crystal; symmetry; method; result; observed
Li3CoNbO5; P1; r2SCAN+U; "density 4.53 g/cm³; energy above competing phases 31 meV/atom"; -
LiBiO2; Ibam; r2SCAN; "density 7.17 g/cm³; energy above competing phases 6 meV/atom; cohesive energy 3.98 eV/atom"; -
K2ReI6 (potassium hexaiodorhenate); #14; r2SCAN+rVV10; "density 4.95 g/cm³; energy above competing phases -7 meV/atom; cohesive energy 2.86 eV/atom"; -
Bi2PtO2S2; #63; r2SCAN+D4; "density 8.68 g/cm³; states at Fermi level 0.073 per eV per atom"; -
EuSiO3; Cmc21; r2SCAN; "density 5.24 g/cm³; energy above competing phases 62 meV/atom; cohesive energy 6.21 eV/atom; states at Fermi level 0.11 per eV per atom"; -
Ca4Cu3O7; #71; PBE; "density 4.44 g/cm³; cohesive energy 4.79 eV/atom; states at Fermi level 0.20 per eV per atom"; -
high-temperature lanthanum borate; -; PBE; "density 5.00 g/cm³; energy above competing phases 8 meV/atom; cohesive energy 7.05 eV/atom"; density 5.06 g/cm³ (high-temperature monoclinic, directly measured density)
Fe3Ir3Ga2; I-42d; r2SCAN; "density 13.86 g/cm³; energy above competing phases -13 meV/atom; cohesive energy 5.47 eV/atom; states at Fermi level 0.32 per eV per atom"; -